Computed values

Within r2SCAN meta-GGA, a Zn atom (bonded to 4 O; 3.36 Å from the defect) at an O vacancy (charge 0; the missing O was bonded to 1 Ga and 2 Zn; nearest metals Zn at 1.6 Å, Zn at 1.6 Å, Ga at 1.6 Å, Zn at 3.3 Å and Zn at 3.4 Å) in amorphous Ga-Zn oxide (Ga:Zn = 1:2) (remark: such values missed their lab check; a learned potential made the glass) is found to have a quadrupole coupling C_Q of ⁶⁷Zn of 12.5 MHz and a field-gradient asymmetry η of 0.59.
Se on O's site in monoclinic ZrO2 [P21/c] (on the O site with 4 Zr neighbours at a mean 2.21 Å, net spin 1 μB at charge +5 and 0 μB at charge +4) was studied in HISS (remark: it has rearranged away from the named sites; one charge is never the lowest (negative U); an unsure charge correction; the host also self-traps holes; such values missed their lab check), where its vertical photoionization energy (hole release from charge +5) equals 1.68 eV.